Computed values

DFT (r2SCAN) run on Sm2Mg3Tl in No. 166 (remark: 4f moments left out) finished: net spin moment = 0.00 μB/atom